According to DFT (r2SCAN), a (211)-oriented surface of cubic Y3Au3Sb4 in I-43d (outermost layer Sb, subsurface Y and, on the other side, outermost layer Au, subsurface Sb) has a mean surface energy of 0.96 J/m² and a mean tensile surface stress averaged over directions of 1.3 N/m.
According to r2SCAN+U, a (11-1)-oriented surface of monoclinic Ag2CuFeF7 in C2/c (outermost layer 2 F, subsurface Ag2Fe (out of Ag3Fe) and F and, on the other side, outermost layer Ag (out of Ag3Fe), subsurface F and F) has a mean surface energy of 0.56 J/m², an empty surface states below conduction bottom of 0.27 eV and a mean tensile surface stress averaged over directions of 0.6 N/m.
According to DFT (r2SCAN), a (001)-oriented surface of orthorhombic Mn3Fe3Ga2 in Pmmm (outermost layer MnGa, subsurface 2 Fe and, on the other side, outermost layer MnFe, subsurface MnGa) has a mean surface energy of 1.92 J/m² and a mean tensile surface stress averaged over directions of 1.1 N/m.
According to DFT (r2SCAN), a (001)-oriented surface of tetragonal Zn2Fe2OTe3 in P-4m2 (outermost layer half a layer of Te, subsurface Fe, Te and Fe and, on the other side, outermost layer half a layer of Te, subsurface Zn) has a mean surface energy of 0.44 J/m² and a mean tensile surface stress averaged over directions of -1.7 N/m.